DFT results

r2SCAN meta-GGA run on amorphous Co44Fe30Zr19Ta7 (remark: a learned potential made the glass) finished: density (d) = 8.742 g/cc, average coordination number = 12.4, average bond distance = 2.697 Å, ΔE_f = -0.000492 eV atom⁻¹
a learned potential run on amorphous Ge21Ga15S64 finished: mass per unit volume = 2.938 g/cc, atomic number density ρ_0 = 38.27 atoms/nm³, average coordination number = 2.814
r²SCAN+rVV10 run on a-(SiO2)0.78(B2O3)0.128(P2O5)0.091 (remark: a learned potential made the glass) finished: density (d) = 2.224 g/cc, modulus of elasticity = 55.7 GPa, mean number of nearest neighbours around a cation = 3.81, average bond distance = 1.567 Å, ΔE_f = -2.76 eV atom⁻¹
r2SCAN meta-GGA run on Fe68B22P10 metallic glass (at.%) (remark: a learned potential made the glass) finished: density (d) = 6.983 g/cc, average coordination number = 11.8, average bond distance = 2.437 Å, ΔE_f = -0.0754 eV atom⁻¹
r²SCAN+rVV10 run on amorphous Hf43Si39Al18 oxide (remark: a learned potential made the glass) finished: density (d) = 5.478 g/cc, modulus of elasticity = 106 GPa, mean number of nearest neighbours around a cation = 4.97, average bond distance = 1.903 Å, ΔE_f = -3.30 eV atom⁻¹
r²SCAN+rVV10 run on a-Ge15Te35Se50 (at.%) (remark: a learned potential made the glass) finished: density (d) = 4.802 g/cc, modulus of elasticity = 15.1 GPa, average coordination number = 2.36, average bond distance = 2.512 Å, ΔE_f = -0.0378 eV atom⁻¹
r²SCAN+rVV10 run on amorphous Ti70Ge19La11 oxide (remark: a learned potential made the glass) finished: density (d) = 4.334 g/cc, modulus of elasticity = 111 GPa, mean number of nearest neighbours around a cation = 5.63, average bond distance = 2.006 Å, ΔE_f = -3.07 eV atom⁻¹
a learned potential run on a-Ge19Sb8S73 (at.%) finished: mass per unit volume = 2.672 g/cc, atomic number density ρ_0 = 34.28 atoms/nm³, average coordination number = 2.481
r2SCAN meta-GGA run on Fe60Co27Ta7B6 metallic glass (at.%) (remark: a learned potential made the glass) finished: density (d) = 8.864 g/cc, average coordination number = 12.6, average bond distance = 2.570 Å, ΔE_f = 0.0643 eV atom⁻¹
r²SCAN+rVV10 run on a-(ZnO)0.74(GeO2)0.26 (remark: a learned potential made the glass) finished: density (d) = 5.169 g/cc, modulus of elasticity = 84.9 GPa, mean number of nearest neighbours around a cation = 4.23, average bond distance = 1.932 Å, ΔE_f = -1.63 eV atom⁻¹
r²SCAN+rVV10 run on a-Ge35Si20Sb15Te30 (at.%) (remark: a learned potential made the glass) finished: density (d) = 4.988 g/cc, modulus of elasticity = 39.3 GPa, average coordination number = 3.29, average bond distance = 2.583 Å, ΔE_f = 0.119 eV atom⁻¹
r²SCAN+rVV10 run on amorphous Sb42Ge20Sn8Se30 (remark: a learned potential made the glass) finished: density (d) = 5.633 g/cc, modulus of elasticity = 32.6 GPa, average coordination number = 3.08, average bond distance = 2.714 Å, ΔE_f = -0.0409 eV atom⁻¹
r²SCAN+rVV10 run on a-SiO0.32N1.12 (remark: a learned potential made the glass) finished: density (d) = 2.905 g/cc, modulus of elasticity = 210 GPa, mean number of nearest neighbours around a cation = 4.01, average bond distance = 1.724 Å, ΔE_f = -1.40 eV atom⁻¹
r²SCAN+rVV10 run on a-Sb7Te43S50 (at.%) (remark: a learned potential made the glass) finished: density (d) = 4.336 g/cc, modulus of elasticity = 17.7 GPa, average bond distance = 2.510 Å, ΔE_f = 0.0819 eV atom⁻¹
r²SCAN+rVV10 run on a-Sb40Se23S37 (at.%) (remark: a learned potential made the glass) finished: density (d) = 4.501 g/cc, modulus of elasticity = 18.5 GPa, average coordination number = 2.48, average bond distance = 2.552 Å, ΔE_f = -0.210 eV atom⁻¹
r2SCAN meta-GGA run on Co44Fe44Zr12 metallic glass (at.%) (remark: a learned potential made the glass) finished: density (d) = 7.981 g/cc, average coordination number = 12.6, average bond distance = 2.632 Å, ΔE_f = 0.00823 eV atom⁻¹